DFT results

Hf-Zr-Al compound HfZr2Al (space group P4/mmm, #123); DFT-r2SCAN; ε_1 at 633 nm -4.0; imaginary part of the relative permittivity at 633 nm 23
K-Au-Sn compound KAu4Sn6 (space group Fddd, #70); DFT-r2SCAN; ε_1 at 633 nm -9.5; imaginary part of the relative permittivity at 633 nm 25
Ru2Sn3 (space group Pcca); DFT-r2SCAN; ε_1 at 633 nm 14; imaginary part of the relative permittivity at 633 nm 21
La-Mg-Au-Sn compound La2MgAu3Sn4 (space group P-4m2, #115); DFT-r2SCAN; ε_1 at 633 nm 2.4; imaginary part of the relative permittivity at 633 nm 23
TbPdGa2 (space group Cmcm); DFT-r2SCAN; ε_1 at 633 nm -1.1; imaginary part of the relative permittivity at 633 nm 18
Sr2Ag4Ga3Ge (strontium silver gallium germanide) (space group P-4m2, #115); DFT-r2SCAN; ε_1 at 633 nm -14; imaginary part of the relative permittivity at 633 nm 13
Ba3Au4P2 (barium gold phosphide) (space group C2/m, #12); r²SCAN+rVV10; ε_1 at 633 nm 6.6; imaginary part of the relative permittivity at 633 nm 11
Sc-Pd-Au-Zn compound ScPd2AuZn2 (space group P-3m1, #164); DFT-r2SCAN; ε_1 at 633 nm -5.0; imaginary part of the relative permittivity at 633 nm 8.8
ordered CaPtIn0.5Ga1.5 (space group Cm, #8); DFT-r2SCAN; ε_1 at 633 nm -2.3; imaginary part of the relative permittivity at 633 nm 15
Mn-Mo-Al compound Mn2MoAl (space group P4/mmm, #123); DFT-r2SCAN; ε_1 at 633 nm 9.5; imaginary part of the relative permittivity at 633 nm 18
Ni-Sn compound NiSn4 (space group P4/mmm, #123); DFT-r2SCAN; ε_1 at 633 nm -20; imaginary part of the relative permittivity at 633 nm 24
Ba2In2Sn2As (barium indium tin arsenide) (space group C2/m, #12); DFT-r2SCAN; ε_1 at 633 nm 2.8; imaginary part of the relative permittivity at 633 nm 17